First-principles data

* CH₃ adsorbed on H-terminated Si(100)-(2×1) with one H per dimer atom, coverage 0.85 per nm², reacted: CH4 (with H from the surface, unbound): ωB97M-V//r²SCAN+rVV10 (remark: not checked against measurements; other products may be lower) reactive adsorption energy from the gas (negative if exothermic) -1.32 eV
* tBuCOOH adsorbed on dried amorphous SiO2, with strained, exposed Si and 1.4 free OH per nm², coverage 0.69 per nm², reacted: split into C5H9O2 (on Si) and H (on O), 1 O-H bond opened: HSE06-D3//r²SCAN+rVV10 (remark: the same calculation in r2SCAN+rVV10 missed its lab check; one small patch, and a learned potential made the glass; the surface is metastable, as it has a lower form; other products may be lower) reactive adsorption energy from the gas (negative if exothermic) -3.11 eV